[r²SCAN] a-InGaZnO4 obtained at a quenching rate of 270 K ps⁻¹, In atom (bonded to 5 O; to 6 O without the defect; 2.39 Å from the defect) at an O vacancy (charge 0; the missing O was bonded to 2 In and 2 Zn; nearest metals Zn at 1.5 Å, Zn at 1.9 Å, In at 1.9 Å, In at 2.4 Å and Ga at 3.5 Å) (remark: not checked against measurements; a learned potential made the glass; with the core hole its sign may differ): ΔE_B(In 1s, initial state) with respect to the pristine-film In average = 0.14 eV, initial-state In 1s core-level shift (CLS) from the same atom's binding energy in the pristine structure = 0.38 eV